Calculated properties

Q: What does DFT (r2SCAN) give for CsReN₂F₂ (C2/c) (uniaxial strain ∥ [100]: +2%)?
A: The calculated minimum direct band gap is 1.274 eV.

Task: estimate the PET-OMat-S (machine-learned potential) result for In₂AlAs₃ (I-4m2) ((110)-plane biaxial strain: -3.6%).
Answer: energy relative to the unstrained structure 18.98 meV per atom and direction-averaged in-plane stress σip (positive for tension) -3.180 GPa

Q: What does DFT-PBE give for HfTi₂NbN₄ (Pmm2) (at p = 1.5 GPa)?
A: The average volume per atom is 10.4 Å³ per atom.

Task: estimate the PET-OMat-S (machine-learned potential) result for rock-salt PbSe.
Answer: G_VRH 22.48 GPa, Young's modulus (Voigt–Reuss–Hill average) 57.33 GPa, C11 106.0 GPa, C12 10.79 GPa, C44 12.88 GPa and ν (Hill average) 0.275
In experiments on it, the shear modulus is 25.3 GPa (300 K, from measured sound speeds, ultrasonic pulse-echo), the Young's modulus is 65.2 GPa (300 K, ultrasonic pulse-echo), the C11 is 117.8 GPa (cubic, single crystal, 298 K), the C12 is 19 GPa (cubic), the C44 is 15.53 GPa (cubic, single crystal, 298 K) and the Poisson's ratio is 0.29 (rock salt, ultrasonic sound velocity).

Task: estimate the r2SCAN+D3(BJ) result for NbSnS₄ (P-6m2).
Answer: average volume per atom 21.0 Å³ per atom

Q: What does GFN1-xTB (tight binding) give for ordered AlP₀.₅As₀.₅ (R3m)?
A: The average volume per atom is 21.5 Å³ per atom.

Q: What does PET-OMat-S (machine-learned potential) give for Mo2SiN (P4/mmm)?
A: The lowest optical-branch frequency at the BZ center (negative for an imaginary mode) is -325.0 cm^-1.

Q: What does GFN1-xTB (tight binding) give for Ga₄P₂AsSb (Cm)?
A: The average volume per atom is 24.3 Å³ per atom.

Q: What does DFT-PBE give for Mn₃IrN (Pm-3m) ((001)-plane biaxial strain: +1%) (remark: doubtful)?
A: The average DOS within approximately ±0.2 eV of the Fermi level is 1.310 states/eV per atom, the energy relative to the unstrained structure is 4.680 meV per atom and the direction-averaged in-plane stress σip (positive for tension) is 6.118 GPa.

Q: What does DFT-PBEsol give for ordered HgSe₀.₅Te₀.₅ (P2)?
A: The calculated minimum direct band gap is 0.524 eV.

Task: estimate the PET-OMat-S (machine-learned potential) result for InBPAs (Pmm2).
Answer: total-energy difference E − E(ordered Pm) -5.188 meV per atom

Q: What does hybrid DFT (HSE06) give for ordered Ge₀.₂₅Si₀.₇₅ (R3m) ((0001)-plane biaxial strain: +1.5%)?
A: The calculated minimum direct band gap is 1.361 eV.